Calculated properties

Compound  Theory  Metal–substrate distance [angstrom]
zinc(0001)/zirconia(110) (polar orthorhombic hafnia type)  r2SCAN+rVV10  2.28
copper(111)/Sr-terminated orthorhombic perovskite-structured strontium hafnate (010)  r2SCAN+rVV10  2.55
Ni(001) on HfO2(101) (tetragonal zirconia structure)  r2SCAN+rVV10  1.55
Ag(001) on WO3(−101) (monoclinic tungsten trioxide structure)  r2SCAN+rVV10  1.78
silver(001)/litharge-structured lead(II) oxide (001)  r2SCAN+rVV10  2.76
tin(100)/bixbyite-structured scandium oxide (110)  r2SCAN+rVV10  2.31
cobalt(0001)/hafnium oxide (001) (tetragonal zirconia type)  r2SCAN+rVV10  1.60
CuPd(110) on LaAlO3(10−14) (rhombohedral perovskite structure)  r2SCAN+rVV10  1.80
scandium trialuminide (111)/alumina(100) (β-gallia type)  r2SCAN+rVV10  2.75
ruthenium(0001)/Hf-terminated orthorhombic perovskite-structured strontium hafnate (101)  r2SCAN+rVV10  2.13
silver(111)/Sr-terminated orthorhombic perovskite-structured strontium hafnate (101)  r2SCAN+rVV10  2.61
gold(001)/fluorite-structured strontium fluoride (110)  r2SCAN+rVV10  2.78
cobalt(0001)/rhombohedral perovskite-structured lanthanum aluminate (10−14)  r2SCAN+rVV10  1.63
platinum(001)/zirconia(101) (tetragonal zirconia type)  r2SCAN+rVV10  1.66
TiN(001) on SiO2(111) (α-cristobalite structure)  r2SCAN+rVV10  2.04
iridium(001)/gallium oxide (100) (β-gallia type)  r2SCAN+rVV10  2.22
silver(001)/rock salt-structured potassium chloride (001)  r2SCAN+rVV10  3.04
Pd(111) on LiGaO2(010) (β-NaFeO2 structure)  r2SCAN+rVV10  2.07
NiAl(110) on Mg-ended KMgF3(001) (cubic perovskite structure)  r2SCAN+rVV10  2.25
gold(111)/X2 oxyorthosilicate-structured yttrium orthosilicate (−111)  r2SCAN+rVV10  2.23
Cu₃Au(111)/La-terminated X1 oxyorthosilicate-structured lanthanum oxyorthosilicate (010)  r2SCAN+rVV10  1.86
palladium(111)/orthorhombic perovskite-structured yttrium orthoaluminate (100)  r2SCAN+rVV10  1.95
copper(111)/hafnium oxide (111) (baddeleyite type)  r2SCAN+rVV10  1.64
nickel(111)/cubic perovskite-structured potassium tantalate (110)  r2SCAN+rVV10  1.44